DFT results

[PBEsol] Mn2CoIn in F-43m (remark: doubtful): density of states within about 0.2 eV of the Fermi energy = 0.553 states/eV per atom, average band velocity magnitude at E_F = 1.745 10⁵ m/s, DOS spin polarization near E_F = 18.48 %, highest spin magnetic moment among all atomic sites = 3.081 μ_B, E_MAE (easy axis > 0) = 0.000 meV per atom, MCA energy density (+ easy axis, − easy plane) = 0.000 MJ/m³
[r²SCAN+D3(BJ)] C4H12P10S8 in P-1 (remark: without LO-TO splitting): highest optical phonon frequency at Γ = 2695 1/cm
[SevenNet-0 (machine-learned potential)] Ni2Si2Sr in I4/mmm (remark: without LO-TO splitting): highest optical phonon frequency at Γ = 313 1/cm
[r2SCAN] ordered AlAs0.375Sb0.625 in R3m, at 2 GPa: directionally averaged hole effective mass (harmonic mean) = 0.297 m_e